First-principles data

We ran PBEsol on a neutral vacancy on the nitrogen sublattice in InZr4N (P2/m, No. 10) (24-atom supercell, elemental reference states) and found that its defect formation energy is 4.06 eV.
We ran HSE06 on a neutral Se-on-Zr antisite in WC-type ZrSe (P-6m2) (54-atom cell, Se-rich) (remark: doubtful: it includes the strain energy of another functional's geometry) and found that its defect formation energy is 1.61 eV.
When a neutral vacancy on the carbon sublattice (site 2 of 2) in VNb2Ta3C6 (C2/m, No. 12) (36-atom supercell, elemental reference states) is calculated with HSE06 (remark: doubtful: it includes the strain energy of another functional's geometry), the defect formation energy is 0.14 eV.
When a neutral vacancy on the oxygen sublattice in cadmium oxide (I4/m, No. 87) (in the cadmium-rich limit, using a cell of 24 atoms) is calculated with HSE06 (remark: doubtful: it includes the strain energy of another functional's geometry), the defect formation energy is 0.61 eV.
When a neutral S vacancy (site 3 of 4) in ZrMoS4 (P-3m1) (48-atom cell, from the pure elements) is calculated with r²SCAN+rVV10, the defect formation energy is 3.80 eV.
We ran PBEsol on a neutral vacancy on the boron sublattice in PdPt3LaB (P-31m, No. 162) (36-atom supercell, elemental reference states) and found that its defect formation energy is 0.80 eV.
We ran AM05 on a neutral vacancy on the zirconium sublattice in ordered Hf0.75Zr0.25N (P-6m2, No. 187) (32-atom supercell, elemental reference states) (remark: doubtful: it includes the strain energy of another functional's geometry) and found that its defect formation energy is 4.54 eV.
When a neutral Te vacancy (next to 1 Hg, 1 Pb and 2 Zn) in PbHgZn2Te4 (Pmm2) (32-atom cell, from the pure elements) is calculated with vdW-DF3-opt2 (remark: doubtful: it includes the strain energy of another functional's geometry), the defect formation energy is 0.84 eV.
When a neutral vacancy on the palladium sublattice (next to 10 Mg) in Pd3Mg9Sr (P-1, No. 2) (26-atom supercell, elemental reference states) is calculated with PBEsol, the defect formation energy is 2.27 eV.
We ran WC on the neutral krypton interstitial in InKH (R-3m, No. 166) (24-atom supercell, elemental reference states) (remark: doubtful: it includes the strain energy of another functional's geometry) and found that its defect formation energy is 0.38 eV.
When a neutral bismuth-on-cadmium antisite in BiCd2AsO6 (Cmc21, No. 36) (40-atom supercell, elemental reference states) is calculated with PBEsol, the defect formation energy is 1.05 eV.
When a neutral vacancy on the gallium sublattice (site 1 of 4) in Ga9AgY2 (P4/mmm, No. 123) (24-atom supercell, elemental reference states) is calculated with HSE06 (remark: doubtful: it includes the strain energy of another functional's geometry), the defect formation energy is 0.28 eV.
When a neutral vacancy on the indium sublattice (site 2 of 3) in In3ScS6 (P21/m, No. 11) (40-atom supercell, elemental reference states) is calculated with LDA (remark: doubtful: it includes the strain energy of another functional's geometry), the defect formation energy is 3.04 eV.
We ran TM on a neutral vacancy on the yttrium sublattice in Au5Y (F-43m, No. 216) (in the yttrium-rich limit, using a cell of 24 atoms) (remark: doubtful: it includes the strain energy of another functional's geometry) and found that its defect formation energy is 4.28 eV.
We ran HSE06 on a neutral Zn vacancy (8-fold site) in Y3Zn9Al2 (C2/m) (28-atom cell, from the pure elements) (remark: doubtful: it includes the strain energy of another functional's geometry) and found that its defect formation energy is 1.82 eV.
We ran MS-B86bl on a neutral Ru vacancy (site 4 of 4) in TaNbRu4Rh2 (Pmm2) (32-atom cell, from the pure elements) (remark: doubtful: it includes the strain energy of another functional's geometry) and found that its defect formation energy is 2.42 eV.